With HSE, we obtain for a Li dopant on an Al site (Li_Al) in α-aluminum oxide (space group R3̄c) (using elemental reference phases for the atomic chemical potentials) (remark: not checked against measurements) a formation energy with the Fermi level at midgap of 2.69 eV, a thermodynamically stable charge state at E_F = E_VBM + E_g/2 of -2 e, a formation energy in the +1 charge state with the Fermi level at the valence band maximum of 7.66 eV, a formation energy in the 0 charge state with the Fermi level at the valence band maximum of 8.30 eV, a formation energy in the -1 charge state with the Fermi level at the valence band maximum of 9.35 eV and a formation energy in the -2 charge state with the Fermi level at the valence band maximum of 10.80 eV. Calculations on Cu substituting for Al at the metastable form of the coincidence interface of Al-terminated θ-CuAl2(001) with Ta-terminated WC-type TaN(0001) (1 antisite/1.08 nm², 3:15 surface-cell match, twist angle 15°, strain in TaN of 0.1% and -3.7%) with RPBE (remark: the same calculation in r2SCAN missed its lab check; an idealized interface, with no sites tried inside the TaN; the clean interface may be only metastable; the conductor would break within itself first; the fracture surfaces are metastable) yield a Rice–Wang cohesion change ΔW_sep per antisite atom on the CuAl₂ fracture surface (negative means embrittling, positive means strengthening) of -0.75 eV.